DFT results

Q: What does PET-OMAD-S (machine-learned potential) give for ZrNbSi$_{2}$Sb$_{2}$ (P4mm, no. 99) (constrained to the ZrNbSi$_{2}$As$_{2}$ lattice)?
A: The VRH shear modulus G is 119.9 GPa, the VRH-averaged elastic modulus E is 302.0 GPa, the elastic stiffness constant C$_{11}$ is 308.6 GPa, the elastic stiffness constant C$_{12}$ is 169.5 GPa, the elastic stiffness constant C$_{13}$ is 144.2 GPa and the elastic stiffness constant C$_{33}$ is 350.8 GPa.

Q: What does PBEsol give for Ti3AuIn2 (P4/mmm) (on the lattice of Sc3AuIn2)?
A: The DOS within ~0.2 eV of E$_{F}$ is 1.329 states/eV per atom, the spin polarisation in the vicinity of the Fermi level is -4.80 %, the elastic stiffness constant C$_{11}$ is 30.53 GPa, the elastic stiffness constant C$_{12}$ is -4.88 GPa, the elastic stiffness constant C$_{13}$ is 32.87 GPa and the elastic stiffness constant C$_{33}$ is 51.95 GPa.